Mo2Co5Rh in Amm2 was studied in HISS, where its DOS within ~0.4 eV of EF equals 0.385 states/eV per atom, its spin polarization near the Fermi level equals 3.30 % and its largest on-site spin moment equals 1.995 μB. WFePd6 in P4/mmm was studied in HSE (remark: doubtful: the cells may be in different spin or electronic states, so their differences needn't come from the stated change), where its DOS within ~0.4 eV of EF equals 0.536 states/eV per atom and its spin polarization near the Fermi level equals -36.16 %. Within r²SCAN, a neutral Cu-on-Mg antisite in Mg3Y3IrAgCu in P3 (27-atom cell) is found to have a DOS within ~0.4 eV of EF of 0.706 states/eV per atom. A nickel atom occupying a palladium lattice site (NiPd) (site 3 of 3) in Pt3Pd5 in R-3m (1 out of 20) was studied in MS0 (remark: doubtful: the cells may be in different spin or electronic states, so their differences needn't come from the stated change), where its DOS within ~0.4 eV of EF equals 1.352 states/eV per atom. Hf3ZrN3 in R3m was studied in r²SCAN, where its DOS within ~0.4 eV of EF equals 0.420 states/eV per atom. A neutral aluminum vacancy (VAl) (2-fold site) in BaPd2Al9 in P6/mmm (24 atoms/cell) was studied in GGA-PBEsol, where its DOS within ~0.4 eV of EF equals 0.274 states/eV per atom. Neutral antisite tungsten on the selenium sublattice (WSe) (site 6 of 6) in a sheet of PdZrWSe6 (27 atoms/cell) was studied in mBEEF, where its DOS within ~0.4 eV of EF equals 0.283 states/eV per atom. Within r²SCAN, Ni2CuAl5 in P2 is found to have a DOS within ~0.4 eV of EF of 0.284 states/eV per atom. Within mBEEF, HfTi2Ge2 in P4/mbm is found to have a DOS within ~0.4 eV of EF of 0.724 states/eV per atom. La3Ga3Al8 in Immm was studied in r2SCAN+SOC, where its DOS within ~0.4 eV of EF equals 0.322 states/eV per atom. A rhodium atom occupying a titanium lattice site (RhTi) (15-fold site) in Ti5Ge3 in P6_3/mcm (1 out of 20) was studied in HSE, where its DOS within ~0.4 eV of EF equals 0.480 states/eV per atom. Ir7SbSi10 in P1 (pair in the far arrangement) was studied in r²SCAN (remark: doubtful: the cells may differ in a second way, such as a distortion that only some of them made, so their differences needn't come from the stated change), where its DOS within ~0.4 eV of EF equals 0.220 states/eV per atom. Within GGA-PBEsol, Ni8CuSn2Sb in Cm is found to have a DOS within ~0.4 eV of EF of 0.795 states/eV per atom. Within GGA-PBEsol, Li substituting for Cr in TaCr2 in Fd-3m (25% Li) is found to have a DOS within ~0.4 eV of EF of 0.906 states/eV per atom. Within r²SCAN, a neutral N interstitial in Ti11Sb5 in C2 (32-atom cell) is found to have a DOS within ~0.4 eV of EF of 0.844 states/eV per atom. A neutral vanadium vacancy (Vac_V) in Mg3VRh4 in P4/mmm (32 atoms/cell) was studied in N12, where its DOS within ~0.4 eV of EF equals 0.649 states/eV per atom, its cell spin magnetic moment equals 0.000 μB and its largest on-site spin moment equals 0.000 μB. Within optB88-vdW, Zr3RuAl3Ge2 in P31m is found to have a DOS within ~0.4 eV of EF of 0.549 states/eV per atom. Within r²SCAN, a neutral Cr vacancy in CrCoAl5 in P4/mmm (28-atom cell) is found to have a DOS within ~0.4 eV of EF of 0.369 states/eV per atom, a spin polarization near the Fermi level of 3.64 %, a cell spin magnetic moment of 9.391 μB and a largest on-site spin moment of 3.203 μB. Neutral antisite cobalt on the iridium sublattice (CoIr) in Ir2CoAl3 in P4/mmm (24 atoms/cell) was studied in BLYP, where its DOS within ~0.4 eV of EF equals 0.320 states/eV per atom, its spin polarization near the Fermi level equals 9.39 %, its cell spin magnetic moment equals 1.212 μB and its largest on-site spin moment equals 0.346 μB. A selenium atom occupying an arsenic lattice site (SeAs) in Sc2AsSb in P4/mmm (1 out of 8) was studied in GGA-PBEsol, where its DOS within ~0.4 eV of EF equals 0.204 states/eV per atom. InAlBSb3 in Imm2 was studied in HISS, where its DOS within ~0.4 eV of EF equals 0.013 states/eV per atom. WP2 in Cmc2_1 was studied in r2SCAN+SOC, where its DOS within ~0.4 eV of EF equals 0.173 states/eV per atom. Within TM, a neutral scandium vacancy (VSc) in Sc2AgGa in Fm-3m (32 atoms/cell) is found to have a DOS within ~0.4 eV of EF of 0.773 states/eV per atom. Within LDA, a gold atom occupying a gallium lattice site (AuGa) in Cr2GaC MAX phase in P6_3/mmc (1 out of 8) is found to have a DOS within ~0.4 eV of EF of 0.876 states/eV per atom, a cell spin magnetic moment of 0.002 μB and a largest on-site spin moment of 0.015 μB. Within optPBE-vdW, neutral antisite zinc on the manganese sublattice (ZnMn) in MnCoZn2 in P4mm (32 atoms/cell) is found to have a DOS within ~0.4 eV of EF of 0.777 states/eV per atom, a spin polarization near the Fermi level of -14.07 %, a cell spin magnetic moment of 0.675 μB and a largest on-site spin moment of 2.887 μB. Within HSE, Rh5Ge2Si in Pbam is found to have a DOS within ~0.4 eV of EF of 0.386 states/eV per atom. A neutral zinc vacancy (VZn) (next to 4 Ga and 8 Pd) in MgPd4Zn2Ga in P4/mmm (32 atoms/cell) was studied in GGA-PBEsol, where its DOS within ~0.4 eV of EF equals 0.274 states/eV per atom. Within r2SCAN+SOC, a neutral rhodium vacancy (VRh) in RhCuZn6 in Pmm2 (32 atoms/cell) is found to have a DOS within ~0.4 eV of EF of 0.285 states/eV per atom. Within rVV10, a zirconium atom occupying a tantalum lattice site (ZrTa) in Ta2CSb2 in R-3m (1 out of 14) is found to have a DOS within ~0.4 eV of EF of 0.483 states/eV per atom. A neutral Hf-on-Si antisite (next to 3 Hf, 1 Nb, 9 Si and 1 Ti) in Hf2TiNbSi8 in C222 (36-atom cell) was studied in r2SCAN+SOC, where its DOS within ~0.4 eV of EF equals 0.321 states/eV per atom. An indium atom occupying a gallium lattice site (InGa) in YCu4Ga in Cmmm (1 out of 6) was studied in HSE, where its DOS within ~0.4 eV of EF equals 0.372 states/eV per atom. Ru substituting for Fe (next to 4 Fe and 8 Ni) in Fe3Ni5 in Cmmm (1 in 12) was studied in r²SCAN, where its DOS within ~0.4 eV of EF equals 0.640 states/eV per atom, its spin polarization near the Fermi level equals -49.85 %, its cell spin magnetic moment equals 48.06 μB and its largest on-site spin moment equals 3.135 μB.